Simulation summary

A neutral Te monovacancy (site 6 of 8) in MgCd3Hg4Te8 in #6 (periodic cell with 32 atoms) was studied in HSE06, where its theoretical width of the largest electronic gap close to E_F equals 1.183 eV and its theoretical HOMO-LUMO energy gap ΔE_HL equals 1.183 eV.
Within r2SCAN+D4, the (010) face of LuBiO4 in #15 (10.9 Å thin film) is found to have an ionization energy of 7.41 eV.
The (0001) face of Mg3La in #194 (7.9 Å thin film) was studied in sX-LDA (remark: doubtful), where its D(E) averaged from about 0.2 eV below to about 0.2 eV above E_F equals 0.828 states/eV per atom.
Na substituting for Li in LiZrPdAl in F-43m (1 in 8) was studied in HSE06, where its theoretical width of the largest electronic gap close to E_F equals 1.061 eV and its theoretical HOMO-LUMO energy gap ΔE_HL equals 1.061 eV.
The (010) face of Cd2ZnSeTe2 in #8 (8.8 Å thin film) was studied in LDA, where its ionization energy equals 5.54 eV.
Within MACE-MPA-0 (machine-learned potential), the (110) face of Ti3Fe4Ga in #123 (6.2 Å thin film) is found to have a specific surface energy of 2.13 J m⁻².
An Au-on-Ru substitution in Hf2MoRu in #123 (site fraction 1/8) was studied in r2SCAN, where its lattice constant a equals 3.265 angstrom, its unit cell dimension c equals 6.614 angstrom, its mean dopant–neighbour distance over the 8 closest atoms equals 2.877 angstrom and its atomic volume change ΔΩ/Ω_0 equals 0.831 %.
Neutral interstitial Zn in Zn3Al2Sn3N8 in #6 (pure-element reservoirs, 32-atom supercell) was studied in PBEsol, where its formation energy equals 0.65 eV.
Within optB88-vdW, TaNbC in #156 is found to have a D(E) averaged from about 0.4 eV below to about 0.4 eV above E_F of 0.393 states/eV per atom.
Cu4TeSe5 in Pmmn was studied in PBEsol, where its D(E) averaged from about 0.4 eV below to about 0.4 eV above E_F equals 0.554 states/eV per atom.
Ba2AuSn3 in #69 was studied in r2SCAN+SOC, where its D(E) averaged from about 0.4 eV below to about 0.4 eV above E_F equals 0.337 states/eV per atom.
Within vdW-DF2, Cr2GaSe4 in Fd-3m is found to have a D(E) averaged from about 0.4 eV below to about 0.4 eV above E_F of 0.409 states/eV per atom, a spin polarization around the Fermi energy of 10.16 % and a maximum site-projected spin moment of 2.999 μ_B.